crystal & symmetry & theory & lowest optical phonon frequency at Γ (imaginary shown as negative) [1/cm] \\
\hline
Zr3Mo4CrN8 & P3m1, trigonal & PET-OMat-S (machine-learned potential) & 63.71 \\
KNbWO6 & Imma, orthorhombic & MACE-MPA-0+D3(BJ) (machine-learned potential) & -88.23 \\